third transition state in the aqueous cleavage of the Zr-N bond of Zr(OH)3-NHZr(OH)3 (a cluster model of the oxidised surface of a nitride of Zr) by HF2⁻, 3 further explicit waters, etchant at 1 mol/L, a path on which the metal first binds the new group; at this point: Zr-N breaks | B3LYP-D4/C-PCM | r(Zr–N_leaving) 3.460 Å | magnitude of the imaginary frequency ν‡ 70 cm^-1